| compound | space group | system | functional | remark | surface energy [J/m²] | measured |
|---|---|---|---|---|---|---|
| (100) W$_{2}$Ga$_{5}$ surface | P4/mbm, no. 127 | t$_{film}$ = 9.1 Å | DFT (PBEsol) | - | 1.7 | - |
| (010) ordered Hf$_{0.5}$Ti$_{0.5}$S$_{2}$ surface | Cmmm, no. 65 | t$_{film}$ = 4.2 Å | PET-MAD-S 1.6 (machine-learned potential) | - | 0.7 | - |
| (100) NbW$_{2}$ surface | I4/mmm, no. 139 | t$_{film}$ = 6.4 Å | PET-OMAD-S (machine-learned potential) | - | 3.6 | - |
| rhombohedral Sb | R-3m | (0001) surface, 11.1 Å film | PET-OMat-S (machine-learned potential) | - | 0.2 | - |
| (10-10) NbReSi surface | P-62m, no. 189 | t$_{film}$ = 17.8 Å | DFT (PBE) | - | 2.6 | - |
| (101) TiSb$_{2}$ surface | I4/mcm, no. 140 | t$_{film}$ = 6.5 Å | DFT (r2SCAN) | - | 0.9 | - |
| (10-10) HfNb$_{2}$CN$_{2}$ surface | P-3m1, no. 164 | t$_{film}$ = 5.5 Å | DFT (PBEsol) | - | 2.7 | - |
| L12 La3In | Pm-3m | (111) surface, 5.9 Å film | SevenNet-0 (machine-learned potential) | - | 0.4 | - |
| (10-10) InGa$_{2}$P$_{3}$ surface | P6$_{3}$mc, no. 186 | t$_{film}$ = 3.4 Å | AM05 | doubtful: it includes the strain energy of another functional's geometry | 0.5 | - |
| TaAl | R-3m | (11-20) surface, 5.8 Å film | DFT (PBE) | - | 1.8 | - |
| (110) B2 CoAl surface | Pm-3m, no. 221 | t$_{film}$ = 10.0 Å | DFT (PBE) | doubtful: it includes the strain energy of another functional's geometry | 2.1 | - |
| (110) CsCl-type HfRu surface | - | t$_{film}$ = 4.5 Å | DFT (PBEsol) | - | 2.4 | - |
| CsHClF | Ima2 | (010) surface, 10.3 Å film | DFT-LDA | doubtful: it includes the strain energy of another functional's geometry | 0.2 | - |
| (110) NaBi surface | P4/mmm, no. 123 | t$_{film}$ = 9.6 Å | DFT (r2SCAN) | doubtful: it includes the strain energy of another functional's geometry | 0.3 | - |
| Sr3Ca2O5 | C2/m | (010) surface, 7.0 Å film | rigid-ion Morse (force field) | - | 1.2 | - |
| (0001) Al$_{2}$S$_{3}$ surface | R-3c, no. 167 | t$_{film}$ = 10.9 Å | DFT-LDA | doubtful: it includes the strain energy of another functional's geometry | 0.4 | - |
| (001) baddeleyite-type TaNO surface | - | t$_{film}$ = 10.1 Å | vdW-DF-cx | doubtful: it includes the strain energy of another functional's geometry | 2.1 | - |
| (001) MnP-type PdSi surface | - | t$_{film}$ = 6.0 Å | SevenNet-l3i5 (machine-learned potential) | - | 1.2 | - |
| ScGaAlN3 | Imm2 | (010) surface, 8.8 Å film | PET-OMat-S (machine-learned potential) | - | 0.9 | - |
| (0001) Ni3Ti-type TiPd$_{3}$ surface | - | t$_{film}$ = 6.8 Å | DFT (PBE) | - | 1.5 | - |
| (100) ZrO$_{2}$ surface | P4$_{2}$/nmc, no. 137 | t$_{film}$ = 7.2 Å | DFT (PBE) | - | 0.9 | ZrO2 (tetragonal, P42/nmc): mean surface energy = 0.9 J/m² (nanostructure, surface enthalpy, nanocrystalline samples, area from XRD crystallite size, oxide melt solution calorimetry) |
| (10-10) L11 NiCu surface | R-3m, no. 166 | t$_{film}$ = 6.4 Å | revPBE | doubtful: it includes the strain energy of another functional's geometry | 1.8 | - |
| rutile VO2 | P42/mnm | (100) surface, 4.6 Å film | MACE-MPA-0 (machine-learned potential) | - | 0.8 | - |
| (11-20) layered alpha-LiAlO$_{2}$ surface | - | t$_{film}$ = 4.2 Å | DFT (PBEsol) | - | 2.4 | - |
| (100) orthorhombic ZnGeN$_{2}$ surface | - | t$_{film}$ = 8.2 Å | MACE-MPA-0 (machine-learned potential) | - | 1.5 | - |
| (001) CoWP surface | Pnma, no. 62 | t$_{film}$ = 13.5 Å | DFT (PBEsol) | doubtful: it includes the strain energy of another functional's geometry | 2.9 | - |
| (11-20) Cd$_{2}$AsI surface | R3m, no. 160 | t$_{film}$ = 9.0 Å | PET-OMat-S (machine-learned potential) | - | 0.1 | - |
| (010) PtGe$_{2}$ surface | Pnnm, no. 58 | t$_{film}$ = 12.4 Å | PET-OMAD-S (machine-learned potential) | - | 1.2 | - |
| (010) Y$_{2}$GaAlN$_{4}$ surface | Cm, no. 8 | t$_{film}$ = 3.5 Å | PET-OMat-S+D3(BJ) (machine-learned potential) | - | 1.1 | - |
| stishovite (SiO$_{2}$) | - | (110) facet, t$_{film}$ = 15.0 Å | BKS (force field) | - | 2.9 | SiO2 (amorphous): mean surface energy = 0.259 J/m² (296 K, surface in air, HF solution calorimetry) |
| (11-20) ordered Sc$_{0.75}$Al$_{0.25}$N surface | R-3m, no. 166 | t$_{film}$ = 7.8 Å | PET-MAD-S 1.6 (machine-learned potential) | - | 3.0 | - |
| (11-20) Ga$_{2}$AlP$_{2}$Sb surface | P3m1, no. 156 | t$_{film}$ = 8.1 Å | PET-MAD-S 1.6 (machine-learned potential) | - | 0.7 | - |